Calculated properties

tetragonal Lu4Co3Ga16 (P4/mmm) / PBE / net magnetization: 0.0 Bohr magnetons per atom